{"compound": "Ge dangling bond (backed by two Si and one Ge) with added OH near the interface of SiO2 on relaxed Si0.5Ge0.5(001)", "system": "0.5 Å from interface 2 on the Si0.5Ge0.5 side", "method": "HSE", "remark": "one site in one model; one charge is only metastable; a lower structure may be missing; the passivant doesn't stay bonded at the defect; the defect moves or rebonds away from this site; its rebonding leaves an atom further out short of a bond; this method missed its lab check", "E(0/-2) − E_V, with E_V of Si0.5Ge0.5 [eV]": 1.20}
{"compound": "O_i near the HfO2/SiO2/Si0.5Ge0.5(001) interface (Si0.5Ge0.5 strained to Si)", "system": "a-SiO2, 0.1 Å from interface 1 = upper Si0.5Ge0.5(001) surface in contact with SiO2, 2-fold Si-bonded in the 0 state, 2-fold in the -2 state", "method": "r²SCAN", "remark": "one site in one model; one charge is only metastable; the defect moves or rebonds away from this site; not converged with the cell's size; the same calculation in HSE06 missed its lab check", "E(0/-1) − E_V, with E_V of Si0.5Ge0.5 [eV]": 1.51, "E(0/-2) − E_V, with E_V of Si0.5Ge0.5 [eV]": 1.32, "E(-1/-2) − E_V, with E_V of Si0.5Ge0.5 [eV]": 1.12}
{"compound": "V_Ge near the fully strained Si0.5Ge0.5/Si(001) heterointerface", "system": "d_int = 7.7 Å in Si0.5Ge0.5 (interface #1), 1NN shell: 3 Ge, 1 Si", "method": "TASK", "remark": "one site in one model; one charge is only metastable; a nearby site is lower; a lower state of another sort isn't counted; the same calculation in HSE06 missed its lab check", "E(+1/0) − E_V, with E_V of Si0.5Ge0.5 [eV]": -0.45}